Computed values

Crystal & Symmetry & Case & Method & Remark & Result \\
\hline
(11-20) ordered ScTe0.5S0.5 surface & R3m & slab thickness = 5.6 Å & DFT-PBEsol & - & surface energy 1.0 J/m² \\
Pt4Yb3 & R-3 & neutral vacant Pt site (VPt) (site 1 of 3), 28-atom host supercell, Yb-rich regime & DFT-r2SCAN & doubtful & defect formation enthalpy ΔHf -0.5 eV \\
BaMg2 & P63/mmc & (10-10) surface, 17.0 Å film & DFT (LDA) & - & D(E) averaged from about 0.2 eV below to about 0.2 eV above EF 0.832 states/eV per atom \\
LaCaSe2 & I41/amd & Se-site P (PSe), sublattice concentration 1/16 & PET-OMat-S (machine-learned potential) & - & ΔE_sub 0.6 eV \\